{"formula": "C₂H₄* + O* -> CH₂CH* + OH* on W (110)", "xc": "RPBE//rev-vdW-DF2", "remark": "not checked against measurements", "energy change of the surface reaction, each species adsorbed on its own [eV]": 0.68}
{"formula": "an O vacancy near the interface of amorphous SiO2 on monolayer MoS2", "case": "2.5 Å into the amorphous SiO2 from interface 1, total charge 0, reaction: Si-Si + H2 → Si-H + H-Si", "xc": "HISS", "remark": "one path at one site in one model; an end point may not be fully relaxed; not checked against measurements", "IS energy referenced to the separated reactants, neutral site and gas-phase H₂ [eV]": -0.05, "apparent activation energy relative to the separated neutral site and gas-phase H₂ [eV]": 2.05, "final-state energy relative to the isolated neutral site and gas-phase H₂ [eV]": -1.71}